DFT results

When orthorhombic GeLi2Te3 [Imm2] is calculated with HSE06, the formation enthalpy is -0.60 eV per atom.